Computed values

Ag₂CdGeS₄ in I4̄2m, neutral V_Ag, 32 atoms per supercell
functional: HSE06
computed widest band gap in the vicinity of the Fermi level: 1.824 eV
computed HOMO-LUMO energy gap ΔEHL: 0.000 eV
measured: undoped Ag2CdGeS4 (orthorhombic): band gap 2.32 eV

Ge₂AlTaO₆, Bi_Ge in a sheet, 1-in-6 replacement
functional: HSE12
computed widest band gap in the vicinity of the Fermi level: 2.690 eV
computed HOMO-LUMO energy gap ΔEHL: 1.427 eV
M_tot per cell: 1 μ_B
largest atomic spin magnetic moment: 0.329 μ_B

HPb₂PF₁₀ in P1̄
functional: MS0
computed widest band gap in the vicinity of the Fermi level: 5.867 eV
computed HOMO-LUMO energy gap ΔEHL: 5.867 eV

delafossite CuAlO₂ in R3̄m, Hg_Al, 1-in-7 replacement
functional: HSE06
computed widest band gap in the vicinity of the Fermi level: 2.257 eV
computed HOMO-LUMO energy gap ΔEHL: 0.000 eV
M_tot per cell: 1 μ_B
largest atomic spin magnetic moment: 0.179 μ_B

SrCa₂TeO₆ in R3̄, N_O, 1-in-18 replacement
functional: HSE06
computed widest band gap in the vicinity of the Fermi level: 2.491 eV
computed HOMO-LUMO energy gap ΔEHL: 2.491 eV
M_tot per cell: 1 μ_B
largest atomic spin magnetic moment: 0.705 μ_B

LiBaBi in P63/mmc, neutral Li vacancy, 24-atom cell
functional: HSE06
computed widest band gap in the vicinity of the Fermi level: 0.985 eV
computed HOMO-LUMO energy gap ΔEHL: 0.000 eV

ScZn₃AlO₆ in R3m, neutral Al_Zn (site 2 of 3), 33 atoms per supercell
functional: r2SCAN
computed widest band gap in the vicinity of the Fermi level: 2.642 eV
computed HOMO-LUMO energy gap ΔEHL: 0.000 eV

AgAlSnTe₄ in I4̄, Hg_Al, 1-in-5 replacement
functional: HSE06
computed widest band gap in the vicinity of the Fermi level: 1.205 eV
computed HOMO-LUMO energy gap ΔEHL: 0.000 eV

Ga₅AlSb₆ in Pmm2, neutral Oᵢ, 24 atoms per supercell
functional: HSE06
computed widest band gap in the vicinity of the Fermi level: 0.882 eV
computed HOMO-LUMO energy gap ΔEHL: 0.882 eV

YSc₅N₆ in P4/mmm, neutral Y_Sc (site 3 of 3), 48 atoms per supercell
functional: revPBE0
computed widest band gap in the vicinity of the Fermi level: 1.627 eV
computed HOMO-LUMO energy gap ΔEHL: 1.627 eV

Al₂B₅N₇ in C2, Sn_Al, 1-in-6 replacement
functional: HSE06
computed widest band gap in the vicinity of the Fermi level: 4.699 eV
computed HOMO-LUMO energy gap ΔEHL: 0.000 eV

K₂LaO₆I in Fm3̄m, N_O, with 16.7% nitrogen
functional: AM05
computed widest band gap in the vicinity of the Fermi level: 1.354 eV
computed HOMO-LUMO energy gap ΔEHL: 0.000 eV

K₂YBiS₄ in P2/m, Pb_Bi, 1-in-4 replacement
functional: SG4
computed widest band gap in the vicinity of the Fermi level: 1.927 eV
computed HOMO-LUMO energy gap ΔEHL: 0.000 eV

In2Ge2O7 in I41/amd, Bi substituting for In, 1 in 8
functional: HSE06
computed widest band gap in the vicinity of the Fermi level: 2.855 eV
computed HOMO-LUMO energy gap ΔEHL: 2.855 eV
measured: undoped In2Ge2O7 (C2/m): band gap 4.43 eV

Fr₂GeP₂ in Ibam
functional: HSEsol
computed widest band gap in the vicinity of the Fermi level: 1.718 eV
computed HOMO-LUMO energy gap ΔEHL: 1.718 eV
G_VRH: 8.68 GPa
Young's modulus (Voigt–Reuss–Hill average): 22.68 GPa
Poisson's ratio (Hill): 0.307

Mg₄Zn₄S₇Se in Pm
functional: DD-r2SCANH
computed widest band gap in the vicinity of the Fermi level: 4.093 eV
computed HOMO-LUMO energy gap ΔEHL: 4.093 eV